monoclinic tantalum sulfide (Ta2S3) in P2_1/m, No. 11
functional: r2SCAN meta-GGA
minimum unscreened plasma energy over polarizations: 1.19 eV
first (lowest) plasmon energy: 21.48 eV
spectral width of the indefinite-permittivity range: 0.00 eV

NbMoB3 in Cmcm
functional: r2SCAN meta-GGA
minimum unscreened plasma energy over polarizations: 3.63 eV
first (lowest) plasmon energy: 23.72 eV

tetragonal trimolybdenum phosphide (Mo3P) in I-42m, No. 121
functional: r2SCAN meta-GGA
minimum unscreened plasma energy over polarizations: 2.43 eV
first (lowest) plasmon energy: 23.61 eV